First-principles data

polar orthorhombic (Pca21) ZrO2 with Sc on 12.5% of the cation sites and Nb on 12.5% of the cation sites, stress-free, one quasi-random Zr24Sc4Nb4O64 cell
functional: HSE06 hybrid DFT
remark: not checked against measurements
cell length a: 5.255 Å
lattice parameter b: 5.024 Å
lattice constant c: 5.059 Å

clean NiAl(110) slab, intact adsorbed HNMe2, adsorbed at a surface density of 1.08 × 10¹⁴ per cm²
functional: r2SCAN on r2SCAN+rVV10 geometries
adsorbate-modified work function: 3.61 eV

the reaction CH2CHCHO* → CH2CHCO* + H* on Ru(0001)
functional: optB88-vdW//rev-vdW-DF2
remark: not checked against measurements
ΔE of reaction with adsorbates at infinite separation: -0.25 eV

low quartz (silicon dioxide), rhenium substituting for silicon
functional: DD-RSH-CAM
nearest-neighbour Re–O distance, charge state -3: 1.93 Å
displacement of Re from the lattice site in charge state -3: 0.77 Å